{"compound": "stack of two identically oriented 1H-MoS2 monolayers with no lateral offset", "system": "layers pressed together at 8 GPa, registry given from bottom to top, anions as capital letters", "method": "r2SCAN+rVV10", "remark": "not checked against measurements", "energy (enthalpy) relative to AbA BcB stacking [meV per unit cell]": 313.07, "interlayer spacing between the facing atomic planes [Å]": 3.158}